According to PET-MAD-S 1.6+D3(BJ) (machine-learned potential), CsNa2TaSe4 (space group I-42m) (using the CsNa2VSe4 cell parameters) has an elastic constant C11 of 49.48 GPa, an elastic constant C12 of 26.20 GPa, an elastic constant C13 of 15.46 GPa, an elastic constant C33 of 35.72 GPa and an elastic constant C44 of 2.53 GPa.

According to DFT (PBEsol), TaW3Pt2 (space group Cmmm) has a lowest optical phonon at the zone centre (negative if imaginary) of 48.62 cm⁻¹.

Experimentally, Eu2O3 (body-centred cubic, Ia-3) has a density of 7.42 g/cm³. At the DFT (PBEsol) level, A-type Eu2O3 shows a density of 8.329 g/cm³, a mean distance to the nearest neighbour of 2.313 Å, a lattice constant a of 3.735 Å, a lattice constant c of 5.808 Å and a mean distance from the Eu site to its 7 nearest neighbours of 2.404 Å.

According to DFT (r2SCAN), orthorhombic LaInO3 has a calculated band gap of 3.48 eV.

According to DFT (PBEsol), Mn2CoSi (space group F-43m) (remark: doubtful: a reported test of magnetic order or of stability may not show what is said of it) has a magnetic moment of 0.75 μB per atom.

According to mBEEF, HfWO4 (space group P-421m) has a volume of 11.8 Å³ per atom.

At the DFT (r2SCAN) level, MgWCo4Ga2 (space group P4/mmm) shows a reflectance at 589 nm of 50.44 %, a refractive index at 193 nm of 1.974 and an extinction coefficient at 193 nm of 2.060.

According to HSE06+D3(BJ), BiSbP2Te6 (space group Cm) (-1.5% (100) biaxial strain) has a calculated band gap of 0.37 eV.